First-principles data

rhombohedral Y₅S₄ (space group R-3m) was studied in r²SCAN, where its elastic shear modulus equals 35.4 GPa, its modulus of elasticity in tension equals 93.0 GPa, its Poisson's coefficient ν equals 0.32 and its universal elastic anisotropy index equals 0.08.
The 189Os Mössbauer spectrum of Rb2OsCl4F2 (space group I4/mmm) was studied in r2SCAN+rVV10, where its quadrupolar coupling constant at the Os nucleus equals 16.51 mm/s, its electric field gradient V_zz at Os equals 23.2 ×10²¹ V/m² and its Os-site field-gradient asymmetry parameter equals 0.00.
Sulfur-site bromine (Br_S) in 1T-platinum disulfide was studied in HSE06, where its (+/0) donor level above the valence band equals 0.73 eV and its donor ionization energy (+/0) equals 0.50 eV.
Hole carriers in orthorhombic magnesium orthostannate (space group Pbam) was studied in r2SCAN with spin–orbit coupling, where its S (300 K, doping 1e+19 cm⁻³) equals 444 μV K⁻¹ and its S (300 K, doping 1e+20 cm⁻³) equals 259 μV K⁻¹.
Al(111) on NaCl(001) (rock salt structure) was studied in r2SCAN+rVV10, where its equilibrium interfacial distance d_0 equals 3.45 Å.
Within HSE06 with spin–orbit coupling, conduction-band electrons in orthorhombic ScYBa₂S₅ (space group Cmc2₁) is found to have a S (300 K, doping 1e+21 cm⁻³) of -19 μV K⁻¹.
monoclinic NaBr₂Cl₆ (space group C2/c) was studied in HSE06, where its theoretical smallest direct band-gap energy E_g,dir equals 0.67 eV.
Within r²SCAN, Np2Au3Al4Si2 (space group Cmmm) is found to have a Si-site field-gradient asymmetry parameter of 0.09.